First-principles data

Task: estimate the a mean-field microkinetic model on rev-vdW-DF2 (worse than guessing on published processes) result for thermal ALD of Mo on Mo(110) from MoO2I2, then HCHO (doses: 10 Pa for 2 s then 100 Pa for 10 s, with 5 s purges) (remark: this model missed its lab check; saturation is unsure, as dense layers rebuild the surface; no growth of Mo, with solid MoO2 favoured; that may be false, as this functional puts deposition too far uphill).
Answer: net Mo growth per cycle (400 °C) 0.00 atoms/nm²